First-principles data

MACE-MPA-0 (machine-learned potential) run on orthorhombic Ti2TaAl3 [Pmmm] (remark: without LO-TO splitting) finished: ω_max(Γ) = 292 1/cm
MACE-MPA-0 (machine-learned potential) run on tetragonal BaFeCoAs2 [I-4m2] (remark: without LO-TO splitting) finished: ω_max(Γ) = 266 1/cm
SevenNet-l3i5 (machine-learned potential) run on Cu2GaBi [P-6m2] (remark: without LO-TO splitting) finished: ω_max(Γ) = 217 1/cm
PET-OMAD-S (machine-learned potential) run on orthorhombic ordered PdGe0.5Si0.5 [Pmc21] (remark: without LO-TO splitting) finished: ω_max(Γ) = 344 1/cm
PBE+D3(BJ) run on monoclinic GaNbS2Se2 [Pm] (remark: without LO-TO splitting) finished: ω_max(Γ) = 348 1/cm
EAM (force field) run on trigonal FeCoNi [P3m1] (remark: without LO-TO splitting) finished: ω_max(Γ) = 266 1/cm
DFT-PBEsol run on monoclinic SnSi3CGe3 [Cm] (remark: without LO-TO splitting) finished: ω_max(Γ) = 745 1/cm
PET-OMAD-S (machine-learned potential) run on trigonal CaMgTe2 [P3m1] (remark: without LO-TO splitting) finished: ω_max(Γ) = 238 1/cm
DFT-PBEsol run on HfTiN2 [P-6m2] (remark: without LO-TO splitting) finished: ω_max(Γ) = 690 1/cm
Stillinger-Weber (force field) run on Cd2Zn3S4Se [R3m] (remark: without LO-TO splitting) finished: ω_max(Γ) = 449 1/cm
PET-OMat-S (machine-learned potential) run on Cu2InAl3 [Fmm2] (remark: without LO-TO splitting) finished: ω_max(Γ) = 273 1/cm
PET-OMAD-S (machine-learned potential) run on TiNb2N3 [Cmcm] (remark: without LO-TO splitting) finished: ω_max(Γ) = 696 1/cm
MACE-MPA-0 (machine-learned potential) run on AgCuGeSe3 [Cm] (remark: without LO-TO splitting) finished: ω_max(Γ) = 244 1/cm
MACE-MPA-0 (machine-learned potential) run on tetragonal GeCu2O4 [I-42m] (remark: without LO-TO splitting) finished: ω_max(Γ) = 623 1/cm
PET-OMat-S (machine-learned potential) run on tetragonal NaYAgIn [P4mm] (remark: without LO-TO splitting) finished: ω_max(Γ) = 157 1/cm
DFT-PBEsol run on ZnSiN2 [P3m1] (remark: without LO-TO splitting) finished: ω_max(Γ) = 1000 1/cm
PET-OMat-S (machine-learned potential) run on orthorhombic YScInN3 [Imm2] (remark: without LO-TO splitting) finished: ω_max(Γ) = 520 1/cm
MACE-MPA-0 (machine-learned potential) run on tetragonal Ag2HgSiTe4 [I-42m] (remark: without LO-TO splitting) finished: ω_max(Γ) = 295 1/cm
DFT-PBEsol run on hexagonal RhCo [P-6m2] (remark: without LO-TO splitting) finished: ω_max(Γ) = 280 1/cm
DFT-PBE run on tetragonal WGeSi [I4mm] (remark: without LO-TO splitting) finished: ω_max(Γ) = 357 1/cm
MACE-MPA-0 (machine-learned potential) run on VFe2Co [P4/mmm] (remark: without LO-TO splitting) finished: ω_max(Γ) = 230 1/cm
PET-OMat-S (machine-learned potential) run on orthorhombic MgZn4SeTe4 [Imm2] (remark: without LO-TO splitting) finished: ω_max(Γ) = 292 1/cm
PET-OMAD-S (machine-learned potential) run on In3NPSb [P3m1] (remark: without LO-TO splitting) finished: ω_max(Γ) = 507 1/cm
DFT-PBEsol run on Al5P2As3 [I-4m2] (remark: without LO-TO splitting) finished: ω_max(Γ) = 444 1/cm
PET-OMat-S (machine-learned potential) run on orthorhombic HfMoP2 [Imm2] (remark: without LO-TO splitting) finished: ω_max(Γ) = 372 1/cm
DFT-PBEsol run on orthorhombic TiNbGe2 [Cmmm] (remark: without LO-TO splitting) finished: ω_max(Γ) = 289 1/cm
MEAM (force field) run on tetragonal Mn2FeNi [P4/mmm] (remark: without LO-TO splitting) finished: ω_max(Γ) = 289 1/cm
PET-OMAD-S (machine-learned potential) run on orthorhombic V2WGe6 [C222] (remark: without LO-TO splitting) finished: ω_max(Γ) = 282 1/cm
PET-OMat-S (machine-learned potential) run on tetragonal Mo2Ga5 [P4/mbm] (remark: without LO-TO splitting) finished: ω_max(Γ) = 264 1/cm
SevenNet-0 (machine-learned potential) run on Zr4AlPb [P-6m2] (remark: without LO-TO splitting) finished: ω_max(Γ) = 220 1/cm
PET-OMat-S (machine-learned potential) run on orthorhombic ordered Ta0.6Nb0.4C [Immm] (remark: without LO-TO splitting) finished: ω_max(Γ) = 608 1/cm
EAM (force field) run on rhombohedral Ni2Al5 [R-3m] (remark: without LO-TO splitting) finished: ω_max(Γ) = 350 1/cm